A Ni atom occupying a B lattice site (Ni_B) in cubic BN (charge +1, spin 1, about Cs symmetry, nucleus: B with 4 N at 1.55 to 1.56 Å, 2.63 Å from the atom with the most spin, mean of 3 alike) was studied in DD-PBE0 on HSE06 geometries, where its a_iso(¹¹B) equals 3.31 MHz, its dipolar hyperfine coupling T of ¹¹B (A∥ = a_iso + 2T) equals 0.96 MHz, its ¹¹B quadrupolar coupling constant CQ equals 0.49 MHz and its net spin within the atom's Voronoi cell equals 0.005 electrons.